Computed values

- 4H-SiC (space group P63mc), complex formed by a vanadium substitutional on silicon and a carbon monovacancy, 4H polytype, charge +1, spin 1, on the hexagonal site of C and the hexagonal site of Si, about C3v symmetry, nucleus: C with 4 Si at 1.88 to 1.89 Å, 3.83 Å from the atom with the most spin, mean of 3 alike: HSE06 principal ¹³C hyperfine value (smallest in size) 0.53 MHz, principal ¹³C hyperfine value (middle in size) 0.54 MHz, principal ¹³C hyperfine value (largest in size) 1.57 MHz, core-polarization part of the isotropic ¹³C hyperfine coupling -0.01 MHz
- C (space group Fd-3m), (Ge_C–Mg_C) defect complex, charge +1, spin 1/2, about Cs symmetry, nucleus: C with 3 C at 1.47 to 1.64 Å, 1 Mg at 1.83 Å and 1 Ge at 2.35 Å, 3.01 Å from the atom with the most spin, mean of 2 alike: HSE06 principal ¹³C hyperfine value (smallest in size) 2.44 MHz, principal ¹³C hyperfine value (middle in size) 2.61 MHz, principal ¹³C hyperfine value (largest in size) 22.6 MHz, core-polarization part of the isotropic ¹³C hyperfine coupling -7.40 MHz